Calculated properties

According to r²SCAN, SiSe in Pmna has a formation energy of -0.33 eV/atom. At the HSE06+D3 level, bismuth antimonide in R3m, no. 160 shows a calculated band gap of 0.00 eV. According to r²SCAN, dolomite-type barium titanium borate in R-3, no. 148 has a lattice thermal conductivity along a at 300 K by the Boltzmann equation in r2SCAN of 3.39 W/(m K), a lattice thermal conductivity along b at 300 K by the Boltzmann equation in r2SCAN of 3.39 W/(m K), a lattice thermal conductivity along c at 300 K by the Boltzmann equation in r2SCAN of 0.88 W/(m K), a free path beyond which half of the heat is carried at 300 K by the Boltzmann equation in r2SCAN of 2.0 nm, a mean lattice thermal conductivity with one isotope of each element at 300 K by the Boltzmann equation in r2SCAN of 2.58 W/(m K) and a share of the heat-carrying phonons' scattering that is by four-phonon collisions at 300 K by the Boltzmann equation in r2SCAN of 24.1 %. According to HSE, magnesium nitride chloride in R-3m, no. 166 has a lattice thermal conductivity in its best direction at 300 K by the Boltzmann equation in HSE06 of 11.21 W/(m K). At the r2SCAN+rVV10 level, MgZn4Se5 in P3m1, no. 156 shows a lattice thermal conductivity along a at 300 K by the Boltzmann equation in r2SCAN of 13.95 W/(m K), a lattice thermal conductivity along b at 300 K by the Boltzmann equation in r2SCAN of 13.95 W/(m K), a lattice thermal conductivity along c at 300 K by the Boltzmann equation in r2SCAN of 8.97 W/(m K), a free path beyond which half of the heat is carried at 300 K by the Boltzmann equation in r2SCAN of 93.2 nm, a mean lattice thermal conductivity with one isotope of each element at 300 K by the Boltzmann equation in r2SCAN of 12.95 W/(m K) and a share of the heat-carrying phonons' scattering that is by four-phonon collisions at 300 K by the Boltzmann equation in r2SCAN of 15.3 %. At the r2SCAN+U level, the (100) surface of Tl2Mn3F8 in C2/m shows a surface energy of 0.09 J/m2. At the ensemble Monte Carlo (on r2SCAN's valleys corrected by HSE06) level, HgBeSe2 in I-42d (bands: hse06, direction: fastest, kelvin: 300, field: 100, length: 50) shows a mean velocity of electrons over their first 50 nm at 100 kV/cm of 2.67 10⁷ cm/s and an electron mobility along the field by Monte Carlo of 500 cm²/(V s). According to r2SCAN+rVV10, TiTa2Mo in F-43m, no. 216 has a formation energy of 0.01 eV/atom. At the Boltzmann equation in r2SCAN level, B1 strontium monoxide shows a share of the lattice thermal conductivity that is tunnelling between modes at 300 K by the Boltzmann equation in r2SCAN of 0.84 %, a ratio of the best direction's lattice thermal conductivity to the worst's at 300 K by the Boltzmann equation in r2SCAN of 1.00, a lattice thermal conductivity in r2SCAN at 300 K in the worst direction of 13.31 W/(m K), a mean width of the phonons, as a share of their frequency, at 300 K by the Boltzmann equation in r2SCAN of 2.87 % and a mean lattice thermal conductivity at 300 K by the Boltzmann equation in r2SCAN of 13.31 W/(m K). Experiment gives SrO (Fm-3m) a thermal conductivity of 0.12 W/(cm K) (rocksalt, 298 K). At the r²SCAN level, HfZrFe4 in F-43m, no. 216 shows a formation energy of -0.23 eV/atom. At the r²SCAN level, cubic cadmium peroxide in Pa-3, no. 205 shows a lattice thermal conductivity in its best direction at 300 K by the Boltzmann equation in r2SCAN of 9.78 W/(m K). At the HSE level, LaN2 in C2/c, no. 15 shows a volume of 14.5 Å³/atom. At the HSE level, CuGa3As2Te2 in P-4m2, no. 115 shows a lattice thermal conductivity along a at 300 K by the Boltzmann equation in HSE06 of 13.65 W/(m K), a lattice thermal conductivity along b at 300 K by the Boltzmann equation in HSE06 of 13.65 W/(m K), a lattice thermal conductivity along c at 300 K by the Boltzmann equation in HSE06 of 7.31 W/(m K), a free path beyond which half of the heat is carried at 300 K by the Boltzmann equation in HSE06 of 86.9 nm, a mean lattice thermal conductivity with one isotope of each element at 300 K by the Boltzmann equation in HSE06 of 11.83 W/(m K) and a share of the heat-carrying phonons' scattering that is by four-phonon collisions at 300 K by the Boltzmann equation in HSE06 of 13.1 %. According to a fit to the RPA's screening (on r2SCAN's bands), BaDyCuTe3 in Cmcm, no. 63 has an inverse range of the screening of 1.20 Å⁻¹. At the r²SCAN level, TmB2C2 in P4/mbm, no. 127 (remark: 4f moments left out) shows a net magnetic moment of 0.00 μB/atom. According to r2SCAN+U, CrAsO4 in Pnma has a shear modulus of 67 GPa and a Young's modulus of 166 GPa.